Calculated properties

Calculations on tetragonal BaCaPb (space group P4/nmm, No. 129) with DFT-r2SCAN yield an enthalpy of formation of -0.78 eV/atom.
Calculations on Pb4Cd3S5Te2 (space group Cm) with PET-MAD-S 1.6 (machine-learned potential) yield an enthalpy of formation of -0.61 eV/atom.
Calculations on trigonal KNaCu2Te2 (space group P-3m1, No. 164) with DFT (LDA) (remark: doubtful: it includes the strain energy of another functional's geometry) yield an enthalpy of formation of -0.52 eV/atom.
Calculations on TiMo3Ga2C2 (space group P3m1) with DFT-PBEsol yield an enthalpy of formation of -0.40 eV/atom.
With DFT-PBEsol, we obtain for Heusler UNi2In an enthalpy of formation of -0.05 eV/atom.
With DFT-PBEsol, we obtain for monoclinic La2Si2O7 (space group C2/m, No. 12) an enthalpy of formation of -3.23 eV/atom.
With PET-OMAD-S (machine-learned potential), we obtain for MgAuCu2 (space group I4/mmm) an enthalpy of formation of -0.22 eV/atom.
Calculations on SrOsO3 (space group C2/m) with DFT-PBEsol yield an enthalpy of formation of -1.86 eV/atom.
With SevenNet-l3i5 (machine-learned potential), we obtain for monoclinic CdSnZnO3 (space group P21/m, No. 11) an enthalpy of formation of -1.14 eV/atom.
Calculations on tetragonal Zr4GeSi (space group P4/mcc, No. 124) with DFT (LDA) (remark: doubtful: it includes the strain energy of another functional's geometry) yield an enthalpy of formation of -0.80 eV/atom.
With WC, we obtain for monoclinic SnSeO5 (space group C2/c, No. 15) an enthalpy of formation of -0.65 eV/atom.
Calculations on rhombohedral Cs6BiSbTe6 (space group R3m, No. 160) with DFT-PBEsol yield an enthalpy of formation of -0.76 eV/atom.
Calculations on monoclinic Lu3ScH4O4Se4 (space group Cm, No. 8) with BEEF-vdW (remark: doubtful: it includes the strain energy of another functional's geometry) yield an enthalpy of formation of -1.86 eV/atom.
With DFT-PBEsol, we obtain for ZrWSi (space group Pnma) an enthalpy of formation of -0.70 eV/atom.
With DFT (LDA), we obtain for La2Pt6Zn (space group P-3m1) (remark: doubtful: it includes the strain energy of another functional's geometry) an enthalpy of formation of -0.84 eV/atom.
Calculations on orthorhombic Pt5Zn3 (space group Cmmm, No. 65) with optB86b-vdW (remark: doubtful: it includes the strain energy of another functional's geometry) yield an enthalpy of formation of -0.43 eV/atom.
With DFT-PBEsol, we obtain for triclinic MnFeAu4Ag12 (space group P-1, No. 2) an enthalpy of formation of 0.05 eV/atom.
Calculations on orthorhombic TlIn3Cu2Cl4Br4 (space group Amm2, No. 38) with DFT-PBEsol yield an enthalpy of formation of -0.70 eV/atom.
With DFT-PBEsol, we obtain for cubic La6In2CN (space group Fm-3m, No. 225) an enthalpy of formation of -0.63 eV/atom.
With DFT-HSE06, we obtain for Ga2S2Te (space group I41md) an enthalpy of formation of -0.68 eV/atom.
With PET-OMAD-S (machine-learned potential), we obtain for tetragonal ZrIr4Sn6 (space group I-42m, No. 121) an enthalpy of formation of -0.30 eV/atom.
With r2SCAN+D3(BJ), we obtain for monoclinic As2PTe3 (space group Cm, No. 8) an enthalpy of formation of 0.10 eV/atom.
Calculations on tetragonal NiZnAl4 (space group I41/amd, No. 141) with DFT-HSE06 (remark: doubtful: it includes the strain energy of another functional's geometry) yield an enthalpy of formation of -0.25 eV/atom.
With DFT (LDA), we obtain for CaMgAu2 (space group R-3m) (remark: doubtful: it includes the strain energy of another functional's geometry) an enthalpy of formation of -0.67 eV/atom.